At the r2SCAN level, intermetallic Rh₃Pt₃Sn₂ (space group Pmmm) shows a density of states at the Fermi level of 0.66 per eV per atom.

At the r2SCAN level, intermetallic Ca₄Pd₂Au₅ (space group P2/m) shows a plasma frequency of 4.68 eV, a vF,rms of 7.89 ×10⁵ m/s, an interconnect figure of merit ρλ of 18.5 ×10⁻¹⁶ Ω m², a smallest intraband plasma frequency of 4.19 eV, a largest intraband plasma frequency of 5.15 eV and a ρ0λ along the best axis of 14.6 ×10⁻¹⁶ Ω m².